First-principles data

Calculations on Pm-3m ZrIr3(100) on Pnma BaCO3(101) with r2SCAN+rVV10 with HSE06 band edges (remark: this method failed a lab check: a barrier's change between two metals on one substrate) yield an electron barrier of 2.72 eV and a hole barrier of 3.55 eV.
Calculations on the Ni2Si(101)/DyCl3(010) interface with r2SCAN+rVV10 with HSE06 band edges (remark: this method failed a lab check: a barrier's change between two metals on one substrate; 4f levels left out) yield an electron barrier of 0.453 eV and a hole barrier of 4.33 eV.